* low-cristobalite SiO₂(101) carrying 4.9 single (Q³) SiOH groups per 100 Å², reaction O-InMe(dmp)* + H2O → O-In(OH)(dmp)* + CH4 (co-reactant's ligand exchange; following O-H* + InMe2(dmp) → O-InMe(dmp)* + CH4; the grafted In is bonded to one O of the surface; dmp = 3-dimethylaminopropyl), simulation cell of area 1.63 nm²: transition-state theory on HSE06-D3(BJ)//r2SCAN+rVV10 (remark: r2SCAN+rVV10 missed its lab check on barriers) log10 of the reaction rate per free site (s⁻¹) from the gas phase at 1 Torr and 100 °C -7.2, log10 of the reaction rate per free site (s⁻¹) from the gas phase at 1 Torr and 200 °C -5.4, log10 of the reaction rate per free site (s⁻¹) from the gas phase at 1 Torr and 300 °C -4.3, log10 of the reaction rate per free site (s⁻¹) from the gas phase at 1 Torr and 400 °C -3.5, base-10 log of the elementary-step rate constant, in s⁻¹, from the adsorbed initial state at 100 °C -4.8, base-10 log of the elementary-step rate constant, in s⁻¹, from the adsorbed initial state at 200 °C -1.2